Simulation summary

Ti2RuSi2 (Immm), +1.6% biaxial strain in the (001) plane; r2SCAN; maximum distance from Ru to its first-shell neighbors: 2.378 Å; strain component in the direction normal to (001): -0.917 %
Ru2AgCu3 (Amm2); r2SCAN; maximum distance from Ru to its first-shell neighbors: 2.876 Å
Ta5Ru (Cmmm); r2SCAN; maximum distance from Ru to its first-shell neighbors: 2.826 Å
RuPtO4 (Cmmm, no. 65), ε_biax = +1.2% in the (001) plane; r2SCAN; maximum distance from Ru to its first-shell neighbors: 1.982 Å; strain component in the direction normal to (001): -0.816 %
Pt2Ni2CuRu3 (Fmmm, no. 69), ε_biax = -2% in the (001) plane; PBEsol; maximum distance from Ru to its first-shell neighbors: 2.667 Å; strain component in the direction normal to (001): 2.430 %
YRuCu (Imma, no. 74), ε_biax = -2% in the (001) plane; r2SCAN; maximum distance from Ru to its first-shell neighbors: 2.667 Å; strain component in the direction normal to (001): 2.459 %
RuGe2 (C2/m, no. 12), at 5 gigapascals; r2SCAN; maximum distance from Ru to its first-shell neighbors: 3.053 Å; change in cell volume: -2.937 %
VRu2 (Immm, no. 71), ε_biax = -0.8% in the (100) plane; r2SCAN; maximum distance from Ru to its first-shell neighbors: 2.733 Å; strain component in the direction normal to (100): 0.840 %
RuAsP (Pmn21, no. 31), ε_biax = +3% in the (001) plane; r2SCAN; maximum distance from Ru to its first-shell neighbors: 2.554 Å; strain component in the direction normal to (001): -0.949 %
Nb9Fe2Ru (C2/m, no. 12), ε_biax = +2% in the (001) plane; r2SCAN; maximum distance from Ru to its first-shell neighbors: 2.820 Å; strain component in the direction normal to (001): -2.018 %